Crystal, System, Theory, Si-H distance (bond to the leaving group) [Å], Magnitude of the imaginary frequency [cm-1], Si-O distance (forming bond) [Å], Angle between the forming bond and the bond to the leaving group [degrees]
first transition state in the aqueous oxidation of the Si-H bond of Si(OH)3-H by H2SO5, "3 further explicit waters, etchant at 1 mol/L, its parts already together, multistep oxidation; at this point: Si-O forms and 2 H transfers", B3LYP-D4/C-PCM, 1.463, 64, 2.383, 75
the first transition state in the aqueous oxidation of the Si-H bond of Si(OH)3-H by H2O2 with HF, "3 further explicit waters, etchant at 1 mol/L, its parts already together, multistep oxidation; at this point: Si-O forms and H transfer", B3LYP-D4/C-PCM, 1.473, 532, 1.959, 86